Calculated properties

According to GGA-PBEsol, Mg2BeHgZn2Te6 in C2, #5 (remark: doubtful) has an εs of 11.3.

According to GGA-PBEsol, ordered Sr0.8Ba0.2Te in I4/mmm, #139 has an εs of 12.1.